DFT-HSE06 run on BaPd4BiP2 [P4/mmm], neutral Pd-on-P antisite, 32-atom cell finished: electronic DOS in a window of about ±0.4 eV centered on the Fermi energy = 0.472 states/eV per atom